* hexagonal TiNi$_{3}$Ge$_{2}$ (space group No. 194), Sn$_\text{Ge}$ center, sublattice concentration 1/12: HSE12 density of states within about 0.4 eV of the Fermi level 0.421 states/eV per atom